Calculated properties

We ran SG4 on ZnHg2Cd2Se5 (space group Cm, #8) (under biaxial strain of +1.5% in the (001) plane) (remark: without LO-TO splitting) and found that its highest zone-center phonon is 205 cm⁻¹. We ran GGA-PBEsol on Pt3Li2 (space group P-3m1) (remark: without LO-TO splitting) and found that its highest zone-center phonon is 465 cm⁻¹. When Ag4HClBr2 (space group P2/m) is calculated with SevenNet-0 (machine-learned potential) (remark: without LO-TO splitting), the highest zone-center phonon is 1334 cm⁻¹. We ran GGA-PBEsol on MoVTi2N2 (space group Imm2, #44) (ε_[001] = -2%, uniaxial) (remark: without LO-TO splitting) and found that its highest zone-center phonon is 684 cm⁻¹. We ran GGA-PBEsol on BiAuRbCs (space group Ama2, #40) (remark: without LO-TO splitting) and found that its highest zone-center phonon is 150 cm⁻¹. When Ni2Pt3Ru (space group P3m1, #156) is calculated with PET-OMat-S (machine-learned potential) (remark: without LO-TO splitting), the highest zone-center phonon is 255 cm⁻¹. When AgAlSe2 (space group P-4m2) (+1.5% biaxial strain in the (001) plane) is calculated with GGA-PBEsol (remark: without LO-TO splitting), the highest zone-center phonon is 374 cm⁻¹. We ran MACE-MPA-0+D3(BJ) (machine-learned potential) on ZnPSe2S (space group P-1, #2) (remark: without LO-TO splitting) and found that its highest zone-center phonon is 529 cm⁻¹.